First-principles data

Within r2SCAN+rVV10, one Cu atom adsorbed on 6% biaxially tensile-strained free-standing pristine graphene (TS for passing through the sheet) (remark: the spin state depends on the k-mesh) is found to have a Hirshfeld moment of Cu of 0.00 μB and a net spin moment of 0 μB.

one Cu atom on free-standing pristine monolayer 1H-WSe2, at 4% biaxial tension (where it lands) was studied in r2SCAN+rVV10 (remark: the spin state depends on the k-mesh), where its Hirshfeld moment of Cu equals 0.01 μB and its net spin moment equals 1 μB.